When amorphous 44.9Al₂O₃·34.8HfO₂·20.3MgO is calculated with r2SCAN+rVV10 (remark: a learned potential made the glass), the density is 5.061 g/cm³, the Young's modulus is 145 GPa, the mean coordination of the cations is 5.07, the mean bond length is 1.933 Å and the formation energy is -3.32 eV/atom.
We ran r2SCAN+rVV10 on amorphous 43.2TiO₂·33.3WO₃·14.8Ta₂O₅·8.6Nb₂O₅ (remark: a learned potential made the glass) and found that its density is 5.374 g/cm³, its Young's modulus is 66.0 GPa, its mean coordination of the cations is 5.34, its mean bond length is 1.903 Å and its formation energy is -2.82 eV/atom.
We ran r2SCAN+rVV10 on a-Al₀.₃₉Hf₀.₃₄Sr₀.₂₇O₁.₀₂₃N₀.₃₄₁ (remark: a learned potential made the glass) and found that its density is 5.826 g/cm³, its Young's modulus is 107 GPa, its mean coordination of the cations is 5.23, its mean bond length is 2.178 Å and its formation energy is -2.89 eV/atom.
When a-Hf₀.₇₁Al₀.₂₉O₀.₇₄₂N₀.₇₄₂ is calculated with r2SCAN+rVV10 (remark: a learned potential made the glass), the density is 8.458 g/cm³, the Young's modulus is 171 GPa, the mean coordination of the cations is 5.43, the mean bond length is 2.070 Å and the formation energy is -2.56 eV/atom.
We ran r2SCAN+rVV10 on a-Ge₁₀Sb₃₂Se₅₈ (remark: a learned potential made the glass) and found that its density is 4.995 g/cm³, its Young's modulus is 19.3 GPa, its mean coordination is 2.62, its mean bond length is 2.586 Å and its formation energy is -0.177 eV/atom.
We ran r2SCAN+rVV10 on a-La₀.₆₂Hf₀.₃₈O₀.₉₃₅N₀.₅₀₃ (remark: a learned potential made the glass) and found that its density is 7.253 g/cm³, its Young's modulus is 92.1 GPa, its mean coordination of the cations is 5.76, its mean bond length is 2.346 Å and its formation energy is -2.94 eV/atom.
When amorphous Ni74Nb26 is calculated with r²SCAN (remark: a learned potential made the glass), the density is 9.056 g/cm³, the mean coordination is 12.2, the mean bond length is 2.586 Å and the formation energy is -0.121 eV/atom.
When amorphous 77.7ZnO·18.7SnO₂·3.6Ga₂O₃ is calculated with r2SCAN+rVV10 (remark: a learned potential made the glass), the density is 5.867 g/cm³, the Young's modulus is 106 GPa, the mean coordination of the cations is 4.63, the mean bond length is 2.011 Å and the formation energy is -1.64 eV/atom.
When amorphous 74.2GeO₂·25.8Ga₂O₃ is calculated with r2SCAN+rVV10 (remark: a learned potential made the glass), the density is 4.393 g/cm³, the Young's modulus is 65.6 GPa, the mean coordination of the cations is 4.37, the mean bond length is 1.821 Å and the formation energy is -1.80 eV/atom.
When amorphous 69.9ZnO·9.3In₂O₃·15.3WO₃·5.5SnO₂ is calculated with r2SCAN+rVV10 (remark: a learned potential made the glass), the density is 5.842 g/cm³, the Young's modulus is 100 GPa, the mean coordination of the cations is 4.72, the mean bond length is 2.006 Å and the formation energy is -1.75 eV/atom.
We ran r2SCAN+rVV10 on a-Zr₀.₃₈La₀.₂₆Si₀.₂Hf₀.₁₆O₀.₇₄₈N₀.₇₄₈ (remark: a learned potential made the glass) and found that its density is 6.100 g/cm³, its Young's modulus is 120 GPa, its mean coordination of the cations is 5.71, its mean bond length is 2.222 Å and its formation energy is -2.54 eV/atom.
When a-In₈As₁₀P₇Se₇₅ is calculated with r2SCAN+rVV10 (remark: a learned potential made the glass), the density is 4.423 g/cm³, the Young's modulus is 16.8 GPa, the mean coordination is 2.50, the mean bond length is 2.449 Å and the formation energy is -0.0899 eV/atom.
We ran r2SCAN+rVV10 on amorphous Zn70In30 oxide (remark: a learned potential made the glass) and found that its density is 6.028 g/cm³, its Young's modulus is 93.5 GPa, its mean coordination of the cations is 4.54, its mean bond length is 2.047 Å and its formation energy is -1.60 eV/atom.
When amorphous W72Al28 is calculated with r²SCAN (remark: a learned potential made the glass), the density is 14.59 g/cm³, the mean coordination is 12.5, the mean bond length is 2.836 Å and the formation energy is 0.242 eV/atom.
We ran r2SCAN+rVV10 on a-ZrO₀.₈₁₉N₀.₇₈₇ (remark: a learned potential made the glass) and found that its density is 5.613 g/cm³, its Young's modulus is 155 GPa, its mean coordination of the cations is 6.06, its mean bond length is 2.166 Å and its formation energy is -2.64 eV/atom.
When a-Si₀.₄₂Al₀.₃B₀.₂₈O₁.₃₅₂N₀.₂₃₉ is calculated with r2SCAN+rVV10 (remark: a learned potential made the glass), the density is 2.374 g/cm³, the Young's modulus is 79.4 GPa, the mean coordination of the cations is 3.75, the mean bond length is 1.634 Å and the formation energy is -2.57 eV/atom.
We ran r2SCAN+rVV10 on a-La₀.₇₇Lu₀.₂₃O₁.₂₀₆N₀.₁₉₆ (remark: a learned potential made the glass) and found that its density is 6.734 g/cm³, its Young's modulus is 80.6 GPa, its mean coordination of the cations is 5.78, its mean bond length is 2.404 Å and its formation energy is -3.30 eV/atom.
When a-Ge₃₄Te₃₃Se₃₃ is calculated with r2SCAN+rVV10 (remark: a learned potential made the glass), the density is 4.841 g/cm³, the Young's modulus is 19.6 GPa, the mean coordination is 2.67, the mean bond length is 2.516 Å and the formation energy is -0.0725 eV/atom.
When a-Ge₂₄Te₄₀Se₃₆ is calculated with r2SCAN+rVV10 (remark: a learned potential made the glass), the density is 4.857 g/cm³, the Young's modulus is 17.1 GPa, the mean coordination is 2.52, the mean bond length is 2.531 Å and the formation energy is -0.0590 eV/atom.
We ran r²SCAN on Co₈₄Hf₁₆ metallic glass (remark: a learned potential made the glass) and found that its density is 10.43 g/cm³, its mean coordination is 12.5, its mean bond length is 2.608 Å and its formation energy is -0.0411 eV/atom.
When amorphous 78SnO₂·22SiO₂ is calculated with r2SCAN+rVV10 (remark: a learned potential made the glass), the density is 5.617 g/cm³, the Young's modulus is 109 GPa, the mean coordination of the cations is 5.49, the mean bond length is 2.000 Å and the formation energy is -1.96 eV/atom.
When a-Si₀.₇₆Ba₀.₁₄Al₀.₁O₁.₄₀₈N₀.₂₆₈ is calculated with r2SCAN+rVV10 (remark: a learned potential made the glass), the density is 2.986 g/cm³, the Young's modulus is 73.9 GPa, the mean coordination of the cations is 4.44, the mean bond length is 1.928 Å and the formation energy is -2.72 eV/atom.
We ran r2SCAN+rVV10 on amorphous 23.5In₂O₃·40.7SnO₂·18.5MgO·17.3ZnO (remark: a learned potential made the glass) and found that its density is 6.210 g/cm³, its Young's modulus is 117 GPa, its mean coordination of the cations is 5.41, its mean bond length is 2.092 Å and its formation energy is -1.89 eV/atom.
When amorphous 61.3Y₂O₃·38.7TiO₂ is calculated with r2SCAN+rVV10 (remark: a learned potential made the glass), the density is 4.984 g/cm³, the Young's modulus is 127 GPa, the mean coordination of the cations is 6.34, the mean bond length is 2.231 Å and the formation energy is -3.74 eV/atom.